When Ti3ZrB2S2 (P3m1, No. 156) is calculated with r2SCAN-L, the ΔHf is -1.20 eV per atom. We ran TPSS on ordered Hg0.75Zn0.25Te (R3m, No. 160) (remark: doubtful: it includes the strain energy of another functional's geometry) and found that its ΔHf is -0.17 eV per atom. When ordered AlSb0.6As0.4 (Cm, No. 8) is calculated with BEEF-vdW, the ΔHf is -0.26 eV per atom. We ran r2SCAN+D3(BJ)-ATM on AlLaLi2O4 (I-42m, No. 121) and found that its ΔHf is -3.03 eV per atom.